crystal	case	theory	remark	result
amorphous In-Ga-Zn oxide (In:Ga:Zn = 2:3:1)	O atom (bonded to 2 In and 2 Zn at 1.94 to 2.35 Å), defect-free, quenched sample 4	LAK on r2SCAN geometries	such values missed their lab check; a learned potential made the glass	electric quadrupole coupling constant C_Q of the O-17 nucleus -2.96 MHz
amorphous gallium-zinc oxide (2:1 Ga:Zn)	O atom (bonded to 2 Ga and 1 Zn; 3.21 Å from the defect) at interstitial H (charge +1; as a hydroxyl; nearest metals Ga at 2.4 Å, Ga at 2.4 Å, Ga at 2.6 Å, Ga at 2.9 Å and Ga at 2.9 Å)	HSE06 on r2SCAN geometries	such values missed their lab check; a learned potential made the glass; includes a lasting rearrangement of the glass	electric quadrupole coupling constant C_Q of the O-17 nucleus 5.86 MHz
amorphous indium-gallium oxide (3:1 In:Ga)	O atom (bonded to 2 In and 1 Ga; 3.36 Å from the defect) at interstitial H (charge -1; as a hydroxyl; nearest metals Ga at 2.3 Å, In at 2.6 Å, In at 2.8 Å, Ga at 3.0 Å and In at 3.3 Å)	HSE06 on r2SCAN geometries	such values missed their lab check; a learned potential made the glass; the structure isn't a minimum in HSE06; it may ionize in a larger cell; metals trap two of the electrons, and in HSE06 such forms are almost never as stable as charge +1; includes a lasting rearrangement of the glass	electric quadrupole coupling constant C_Q of the O-17 nucleus 6.67 MHz
amorphous In-Zn oxide (In:Zn = 1:5)	O atom (bonded to 4 Zn; 2.60 Å from the defect) at interstitial H (charge -1; as H on metal; nearest metals Zn at 1.7 Å, Zn at 1.7 Å, Zn at 1.7 Å, Zn at 3.3 Å and Zn at 3.4 Å)	HSE06 on r2SCAN geometries	such values missed their lab check; a learned potential made the glass; usually not the lowest form at this charge	electric quadrupole coupling constant C_Q of the O-17 nucleus 2.73 MHz
amorphous form of In$_{2}$O$_{3}$	O atom (bonded to 4 In at 2.20 to 2.34 Å), sample 6, generated by quenching, no defect introduced	LAK on r2SCAN geometries	such values missed their lab check; a learned potential made the glass	electric quadrupole coupling constant C_Q of the O-17 nucleus -0.93 MHz
amorphous form of InGaZnO$_{4}$	O atom (bonded to 2 Ga and 1 Zn; 3.21 Å from the defect) at an O vacancy with one H 2.1 Å away (charge -1; as H on metal; the missing O was bonded to 1 Ga and 2 Zn; the metals nearest to the vacant site are Zn at 1.4 Å, Ga at 1.6 Å, Zn at 2.8 Å, Zn at 3.4 Å and Zn at 3.6 Å)	HSE06 on r2SCAN geometries	such values missed their lab check; a learned potential made the glass; metals trap two of the electrons, and in HSE06 such forms are almost never as stable as charge +1; the sign means little, as η is near 1	electric quadrupole coupling constant C_Q of the O-17 nucleus -3.08 MHz
amorphous indium-gallium oxide (1:2 In:Ga)	O atom (bonded to 1 In and 3 Ga at 1.86 to 2.27 Å), sample 4, generated by quenching, no defect introduced	LAK on r2SCAN geometries	such values missed their lab check; a learned potential made the glass	electric quadrupole coupling constant C_Q of the O-17 nucleus 3.00 MHz
amorphous gallium-zinc oxide (1:1 Ga:Zn)	O atom (neighbours Ga at 1.80 Å (which has 4 O), Zn at 1.88 Å (3 O), Zn at 1.93 Å (4 O); 2.96 Å from the defect) at an O vacancy holding one H (charge +1; as H on metal; the missing O was bonded to 2 Ga and 1 Zn; nearest metals Zn at 1.9 Å, Ga at 2.0 Å, Ga at 3.1 Å, Zn at 3.3 Å and Zn at 3.5 Å)	r2SCAN	such values missed their lab check; a learned potential made the glass	electric quadrupole coupling constant C_Q of the O-17 nucleus 4.38 MHz; EFG asymmetry parameter η 0.34
amorphous In-Ga-Zn oxide (In:Ga:Zn = 10:1:1)	O atom (bonded to 3 In and 1 Zn at 2.07 to 2.27 Å), defect-free, quenched sample 7	r2SCAN with semicore states	such values missed their lab check; a learned potential made the glass	electric quadrupole coupling constant C_Q of the O-17 nucleus 3.03 MHz
a-InGaZnO (In:Ga:Zn = 1:4:1)	O atom (neighbours Ga at 1.90 Å (which has 4 O), Ga at 1.94 Å (5 O), Ga at 2.06 Å (5 O), Ga at 2.13 Å (5 O); 3.66 Å from the defect) at interstitial H (charge -1; as H on metal; nearest metals Ga at 1.6 Å, Ga at 1.6 Å, Ga at 2.5 Å, Ga at 3.1 Å and Ga at 3.3 Å)	LAK on r2SCAN geometries	such values missed their lab check; a learned potential made the glass; usually not the lowest form at this charge; includes a lasting rearrangement of the glass	electric quadrupole coupling constant C_Q of the O-17 nucleus 3.22 MHz; EFG asymmetry parameter η 0.61
amorphous In-Ga oxide (In:Ga = 1:5)	O atom (bonded to 3 Ga; 2.48 Å from the defect) at an O vacancy holding two H (charge 0; as two H on metals; the missing O was bonded to 1 In and 2 Ga; nearest metals Ga at 1.6 Å, Ga at 2.1 Å, In at 2.4 Å, Ga at 3.2 Å and Ga at 3.6 Å)	HSE06 on r2SCAN geometries	such values missed their lab check; a learned potential made the glass	electric quadrupole coupling constant C_Q of the O-17 nucleus 5.63 MHz
amorphous gallium-zinc oxide (1:5 Ga:Zn)	O atom (bonded to 5 Zn; 2.87 Å from the defect) at an O vacancy (charge 0; the missing O was bonded to 4 Zn; nearest metals Zn at 1.5 Å, Zn at 1.7 Å, Zn at 2.4 Å, Zn at 2.9 Å and Zn at 3.0 Å)	LAK on r2SCAN geometries	such values missed their lab check; a learned potential made the glass; includes a lasting rearrangement of the glass	electric quadrupole coupling constant C_Q of the O-17 nucleus -3.03 MHz
amorphous Ga-Zn oxide (Ga:Zn = 1:2)	O atom (bonded to 3 Zn; 3.20 Å from the defect) at an O vacancy holding one H (charge -1; as H on metal; the missing O was bonded to 1 Ga and 3 Zn; nearest metals Zn at 1.7 Å, Ga at 1.9 Å, Zn at 1.9 Å, Zn at 2.0 Å and Zn at 3.5 Å)	HSE06 on r2SCAN geometries	such values missed their lab check; a learned potential made the glass; it may ionize in a larger cell; metals trap two of the electrons, and in HSE06 such forms are almost never as stable as charge +1	electric quadrupole coupling constant C_Q of the O-17 nucleus 4.50 MHz
amorphous gallium-zinc oxide (5:1 Ga:Zn)	O atom (bonded to 3 Ga; to 4 Ga without the defect; 3.52 Å from the defect) at an O vacancy holding two H (charge +2; as one H on metal and a hydroxyl; the missing O was bonded to 3 Ga; nearest metals Ga at 1.6 Å, Ga at 2.6 Å, Ga at 3.0 Å, Ga at 3.3 Å and Ga at 3.3 Å)	r2SCAN	such values missed their lab check; a learned potential made the glass	electric quadrupole coupling constant C_Q of the O-17 nucleus 4.34 MHz; EFG asymmetry parameter η 0.68
a-InGaZnO (In:Ga:Zn = 1:2:1)	O atom (bonded to 2 Ga and 1 Zn; 3.22 Å from the defect) at an O vacancy holding one H (charge -1; as H on metal; the missing O was bonded to 1 In and 2 Ga; nearest metals Ga at 1.9 Å, Ga at 1.9 Å, Zn at 3.0 Å, Ga at 3.1 Å and Ga at 3.2 Å)	r2SCAN	such values missed their lab check; a learned potential made the glass; it may ionize in a larger cell; metals trap two of the electrons, and in HSE06 such forms are almost never as stable as charge +1; includes a lasting rearrangement of the glass	electric quadrupole coupling constant C_Q of the O-17 nucleus -5.01 MHz; EFG asymmetry parameter η 0.84
amorphous In-Ga oxide (In:Ga = 1:1)	O atom (bonded to 3 In and 1 Ga; 2.98 Å from the defect) at interstitial H (charge -1; as H on metal; nearest metals Ga at 1.7 Å, In at 1.8 Å, Ga at 2.7 Å, In at 3.1 Å and Ga at 3.3 Å)	LAK on r2SCAN geometries	such values missed their lab check; a learned potential made the glass; usually not the lowest form at this charge; includes a lasting rearrangement of the glass	electric quadrupole coupling constant C_Q of the O-17 nucleus 1.84 MHz